1. TlMnSe2 (space group R-3m): HSE06 calculated band-gap energy 0.00 eV
2. Cr4 Mn1 Te8 (space group No. 166): r2SCAN+rVV10 D(E$_F$) with spin-orbit interaction 0.30 per eV per atom
3. Ga1 Te5 Y5 (space group No. 12): r2SCAN+rVV10 density of electronic states at ε$_F$ 0.11 per eV per atom
4. Zr5PtZn4 (space group P4/mmm): r2SCAN σ$_{abs}$/V for a small spherical nanoparticle in water at λ = 400–700 nm 16 μm²/μm³, σ$_{abs}$/V for a small spherical nanoparticle in water at λ = 700–1350 nm 4.8 μm²/μm³
5. Ca(OH)I·4H$_2$O (space group No. 2): r2SCAN+rVV10 shifted to the HSE06 gap static refractive index n(0) 1.70, electronic contribution to the dielectric constant 2.87, n at 589 nm 1.72, long-wavelength refractive-index anisotropy 0.023, double refraction for 589 nm light 0.023, Abbe coefficient 34
6. Mg2Ga3 (space group P4/mbm): r2SCAN Im ε$_{inter}$ at ħω = 0.5 eV 72, Im ε$_{inter}$ at ħω = 0.75 eV 53, Im ε$_{inter}$ at ħω = 1 eV 21, Im ε$_{inter}$ at ħω = 1.25 eV 27, Im ε$_{inter}$ at ħω = 1.5 eV 28, Im ε$_{inter}$ at ħω = 2 eV 29
7. Au1 K2 O2 (space group No. 139): r2SCAN hole effective mass in the ab plane 4.0 m_e, effective mass of holes in the c direction 21 m_e
8. YHf2Zn6 (space group P6/mmm): r2SCAN electric field gradient V$_{zz}$ at Zn 5.93 ×10²¹ V/m², asymmetry parameter of the electric field gradient at Zn 0.07, abs(C$_Q$) for Zn 17.5 MHz, position of the highest-frequency peak in the zinc NQR spectrum 5.24 MHz
9. Cu1 Nb1 Se2 (space group No. 11): r2SCAN optical reflectivity R at 450 nm 40 %, optical reflectivity R at 550 nm 35 %, optical reflectivity R at 633 nm 34 %, optical reflectivity R at 650 nm 34 %
10. SrYCuTeSe2 (space group Cmcm): r2SCAN+rVV10 hole effective mass along [100] 0.23 m_e, effective mass of holes in the c direction 0.97 m_e, effective hole mass parallel to b 8.9 m_e
11. C1 Fe1 Ru2 Zr1 (space group No. 123): r2SCAN zirconium 4d density of states at the Fermi energy per eV per zirconium atom 0.10, iron 3d density of states at the Fermi energy per eV per iron atom 0.32, ruthenium 4d density of states at the Fermi energy per eV per ruthenium atom 0.30, carbon 2p density of states at the Fermi energy per eV per carbon atom 0.053
12. Ta2 Tc3 Zr1 (space group No. 123): r2SCAN worst-axis resistivity scaling figure of merit ρ$_0$ × λ 15.6 ×10⁻¹⁶ Ω m²
13. Mo5 Sb1 Ta6 (space group No. 71): r2SCAN Bader volume averaged over Ta sites 15.7 Å³, Bader volume averaged over Mo sites 17.9 Å³, Bader volume averaged over Sb sites 21.9 Å³
14. Ga3 Mn1 Sc2 (space group No. 194): r2SCAN minimum Mn–Ga interatomic distance 2.60 angstrom, minimum Sc–Ga interatomic distance 2.96 angstrom
15. PdCu4Ga (space group P-3m1): r2SCAN number of electrons in occupied 4p states per Ga atom 2.8, band center ε_4p − E$_F$ of occupied Ga states -3.95 eV
16. Au1 In1 Pd1 Zn1 (space group No. 216): r2SCAN calculated band-gap energy 0.00 eV
17. C$_{13}$H$_9$ClOS (space group No. 4): r2SCAN+rVV10 calculated band-gap energy 2.23 eV
18. C$_{10}$H$_{16}$Br$_2$N$_2$Ni (space group No. 2): r2SCAN+rVV10 electric field gradient V$_{zz}$ at Ni -3.95 ×10²¹ V/m², asymmetry parameter of the electric field gradient at Ni 0.47, abs(C$_Q$) for Ni 15.5 MHz, position of the highest-frequency peak in the nickel NQR spectrum 8.02 MHz
19. BaSrMg2In2 (space group P-3m1): r2SCAN number of electrons in occupied 5p states per Ba atom 6.0, band center ε_5p − E$_F$ of occupied Ba states -14.14 eV, number of electrons in occupied 5s states per In atom 1.6, band center ε_5s − E$_F$ of occupied In states -5.25 eV, number of electrons in occupied 5p states per In atom 3.5, band center ε_5p − E$_F$ of occupied In states -1.20 eV
20. Cs2CrIF6 (space group I4/mmm): r2SCAN+U density of states effective mass for electrons 2.3 m_e, N$_c$ at room temperature 8.6e+19 cm^-3, spacing of the two lowest conduction bands in the spin channel of the CBM 2.60 eV, energy separation to the opposite-spin conduction band minimum 0.36 eV, valence-band density-of-states effective mass 15 m_e, effective DOS N$_v$ (T = 300 K) 1.4e+21 cm^-3
21. Cu2 Ga1 O7 Sr2 Tb1 (space group No. 46): r2SCAN+U formation energy per atom -2.44 eV atom⁻¹
22. YMg2Zn4 (space group Immm): r2SCAN B$_0$ 61 GPa
23. H6 Ni1 Ra1 (space group No. 166): r2SCAN electric field gradient V$_{zz}$ at H 1.20 ×10²¹ V/m², asymmetry parameter of the electric field gradient at H 0.15, abs(C$_Q$) for H 0.083 MHz, position of the highest-frequency peak in the hydrogen NQR spectrum 0.066 MHz
24. As2TeSe2 (space group C2/m): r2SCAN+rVV10 44 component of the elastic stiffness tensor in Voigt notation 29.3 GPa, 55 component of the elastic stiffness tensor in Voigt notation 19.5 GPa, 66 component of the elastic stiffness tensor in Voigt notation 13.1 GPa, 15 component of the elastic stiffness tensor in Voigt notation -2.8 GPa, 25 component of the elastic stiffness tensor in Voigt notation 7.8 GPa, 35 component of the elastic stiffness tensor in Voigt notation -6.6 GPa